According to r2SCAN, NbMo (P2/m) has a shortest distance from Mo to another atom of 2.664 Å.
At the PBEsol level, MoAg (P2<sub>1</sub>/m) shows a shortest distance from Mo to another atom of 2.565 Å.